First-principles data

At the r2SCAN+rVV10 level, a Cl atom (in BCl2; bonded to B; one of 2 alike) of reacted BCl3 (split into BCl2F (with F from the slab, with no bond to the surface) and Cl (on Si)) on F/Si(111) (1 ML, one F on each top Si) (surface coverage 0.87 nm⁻²) (remark: an idealized termination; other products may be lower) shows an interatomic distance between bonded Cl and B atoms of 1.74 Å and a height z (z = 0 at the top heavy atom of the adsorbate-free surface) of 2.7 Å.